r2SCAN shifted to the HSE06 gap gives GaLi₅Ge₂O₈ (space group P2₁) a refractive index at 589 nm (at 23° from c) of 1.68, a refractive index at 589 nm (along b) of 1.69 and a refractive index at 589 nm (at 23° from a) of 1.70. r2SCAN+rVV10 shifted to the HSE06 gap gives Cs2Pb2NpS6 (space group C2/m) a refractive index at 589 nm (nearly perpendicular to the ab plane) of 2.73, a refractive index at 589 nm (at 28° from b) of 3.38 and a refractive index at 589 nm (at 27° from a) of 3.50. r2SCAN shifted to the HSE06 gap+SOC gives U₃RaK₄O₁₂ (space group R-3m) a refractive index at 589 nm (across c) of 1.96 and a refractive index at 589 nm (along c) of 1.94. r2SCAN shifted to the HSE06 gap predicts that RbIO₂F₂ (rubidium difluoroiodate) (space group Pca2₁) has a refractive index at 589 nm (along a) of 1.72, a refractive index at 589 nm (along b) of 1.68 and a refractive index at 589 nm (along c) of 1.71. r2SCAN+rVV10 shifted to the HSE06 gap gives Sr₃GeS₄ (space group Pmmm) a refractive index at 589 nm (along a) of 2.65, a refractive index at 589 nm (along b) of 3.53 and a refractive index at 589 nm (along c) of 2.58. r2SCAN+rVV10 shifted to the HSE06 gap predicts that MnBi₆Te₁₀ (space group R-3m) has a refractive index at 589 nm (across c) of 6.48 and a refractive index at 589 nm (along c) of 6.82. r2SCAN shifted to the HSE06 gap predicts that Sm₃TbP₄O₁₆ (space group Cm) has a refractive index at 589 nm (at 41° from c) of 1.72, a refractive index at 589 nm (along b) of 1.72 and a refractive index at 589 nm (at 49° from a) of 1.81. r2SCAN+rVV10 shifted to the HSE06 gap gives LiRhI4 (space group C2/m) a refractive index at 589 nm (along b) of 3.72, a refractive index at 589 nm (at 48° from a) of 3.65 and a refractive index at 589 nm (at 38° from c) of 3.96. r2SCAN shifted to the HSE06 gap predicts that Ga₇InO₁₂ (space group P-1) has a refractive index at 589 nm (at 37° from b) of 1.89, a refractive index at 589 nm (at 33° from a) of 1.90 and a refractive index at 589 nm (at 43° from c) of 1.92. r2SCAN+rVV10 shifted to the HSE06 gap predicts that C16H38Cl2CuN6O8 (space group P-1) has a refractive index at 589 nm (at 34° from b) of 1.59, a refractive index at 589 nm (at 44° from a) of 1.61 and a refractive index at 589 nm (at 50° from c) of 1.62. r2SCAN shifted to the HSE06 gap+SOC gives WTeSe (space group P-6m2) a refractive index at 589 nm (across c) of 4.54 and a refractive index at 589 nm (along c) of 3.62. r2SCAN shifted to the HSE06 gap predicts that PdGeTeO₆ (space group P-31c) has a refractive index at 589 nm (across c) of 2.20 and a refractive index at 589 nm (along c) of 2.24.